{"formula": "NbW4MoC6", "sg": "P-6m2", "case": "neutral Mo-on-W antisite (site 2 of 2), vs. pure elements, 48 atoms/cell", "xc": "HSE06", "remark": "doubtful: it includes the strain energy of another functional's geometry", "ΔEf [eV]": 0.05}
{"formula": "Ta5Nb3C2N2", "sg": "P3m1", "case": "neutral C monovacancy (site 2 of 2), vs. pure elements, 48 atoms/cell", "xc": "r2SCAN", "ΔEf [eV]": 3.11}
{"formula": "Cu2Ni3Ge2", "sg": "R-3m", "case": "neutral Cu monovacancy, vs. pure elements, 28 atoms/cell", "xc": "SOGGA", "remark": "doubtful: it includes the strain energy of another functional's geometry", "ΔEf [eV]": 1.04}
{"formula": "AgCuHgSnTe4", "sg": "I-4", "case": "neutral Hg-on-Cu antisite, vs. pure elements, 32 atoms/cell", "xc": "HSE06", "remark": "doubtful: it includes the strain energy of another functional's geometry", "ΔEf [eV]": 0.62}
{"formula": "CrTiHfN3", "sg": "P3m1", "case": "neutral Ti vacancy, 24-atom cell, from the pure elements", "xc": "MACE-MPA-0 (machine-learned potential)", "remark": "not the ground state", "ΔEf [eV]": 3.18}
{"formula": "WMoO4", "sg": "P-6m2", "case": "neutral W vacancy, under +2% of biaxial strain in the (0001) plane, 24-atom cell, from the pure elements", "xc": "rev-vdW-DF2", "ΔEf [eV]": 5.09}
{"formula": "Sr3Pd8Au", "sg": "C2/m", "case": "neutral Sr-on-Pd antisite (7-fold site), vs. pure elements, 36 atoms/cell", "xc": "SevenNet-l3i5 (machine-learned potential)", "ΔEf [eV]": 0.53}
{"formula": "BaMgAg", "sg": "I4/mmm", "case": "neutral Ag monovacancy, vs. pure elements, 30 atoms/cell", "xc": "r2SCAN", "ΔEf [eV]": 0.89}
{"formula": "ScPdP", "sg": "Pnma", "case": "neutral Pd-on-P antisite, vs. pure elements, 24 atoms/cell", "xc": "r²SCAN+rVV10", "ΔEf [eV]": 2.63}
{"formula": "WTi3Mo2C6", "sg": "C2/m", "case": "neutral C vacancy (next to 2 Mo, 3 Ti and 1 W), 36-atom cell, from the pure elements", "xc": "HSE06", "remark": "doubtful: it includes the strain energy of another functional's geometry", "ΔEf [eV]": -0.31}
{"formula": "Cu2ZnSnO4", "sg": "C2/m", "case": "neutral Zn-on-Sn antisite, vs. pure elements, 32 atoms/cell", "xc": "PET-OMat-S+D3(BJ) (machine-learned potential)", "ΔEf [eV]": 1.94}
{"formula": "Ru4Ir5", "sg": "I4/mmm", "case": "neutral Ru monovacancy, 27-atom cell, Ru-rich growth conditions", "xc": "SevenNet-0 (machine-learned potential)", "ΔEf [eV]": 1.62}
{"formula": "ScRuNiSi2", "sg": "I-4m2", "case": "neutral Ni vacancy, 25-atom cell, from the pure elements", "xc": "LDA", "remark": "doubtful: it includes the strain energy of another functional's geometry", "ΔEf [eV]": 2.54}
{"formula": "YSc4Ir5", "sg": "P4/mmm", "case": "neutral Sc-on-Y antisite, vs. pure elements, 40 atoms/cell", "xc": "PBEsol", "ΔEf [eV]": -0.46}
{"formula": "BaPt2Sb2", "sg": "C2/m", "case": "neutral Ba monovacancy, vs. pure elements, 40 atoms/cell", "xc": "SevenNet-l3i5 (machine-learned potential)", "ΔEf [eV]": 2.86}
{"formula": "SrCaPt8B2", "sg": "P-31m", "case": "neutral Pt monovacancy (6-fold site), vs. pure elements, 36 atoms/cell", "xc": "r²SCAN+D3(BJ)", "ΔEf [eV]": 0.84}
{"formula": "Ir2CoAl3", "sg": "P4/mmm", "case": "neutral Co monovacancy, vs. pure elements, 24 atoms/cell", "xc": "r2SCAN", "ΔEf [eV]": 1.35}
{"formula": "La2IrRhP2O2", "sg": "P-4m2", "case": "neutral O vacancy (site 1 of 2), 32-atom cell, from the pure elements", "xc": "SevenNet-0 (machine-learned potential)", "ΔEf [eV]": 4.48}
{"formula": "InGa2P3", "sg": "P2", "case": "neutral Ga vacancy (site 2 of 3), 24-atom cell, from the pure elements", "xc": "r2SCAN", "ΔEf [eV]": 4.56}
{"formula": "YCu2Ga2", "sg": "I4/mmm", "case": "neutral Cu vacancy, 25-atom cell, from the pure elements", "xc": "LDA", "remark": "doubtful: it includes the strain energy of another functional's geometry", "ΔEf [eV]": 1.04}
{"formula": "HfPtGa6", "sg": "R-3m", "case": "neutral Hf self-interstitial, vs. pure elements, 32 atoms/cell", "xc": "LDA", "remark": "doubtful: it includes the strain energy of another functional's geometry", "ΔEf [eV]": -0.37}
{"formula": "rhombohedral double perovskite Ba2BiTaO6", "case": "neutral Ta-on-Ba antisite, vs. pure elements, 40 atoms/cell", "xc": "r²SCAN+D3(BJ)-ATM", "remark": "doubtful: it includes the strain energy of another functional's geometry", "ΔEf [eV]": 5.12}
{"formula": "Pd4Ag2Cu3", "sg": "C2/m", "case": "neutral H interstitial, 36-atom cell, from the pure elements", "xc": "PET-OMAD-S (machine-learned potential)", "ΔEf [eV]": -0.39}
{"formula": "TlMnAsI6", "sg": "P312", "case": "neutral I monovacancy, vs. pure elements, 27 atoms/cell", "xc": "LDA", "remark": "doubtful: it includes the strain energy of another functional's geometry", "ΔEf [eV]": 2.50}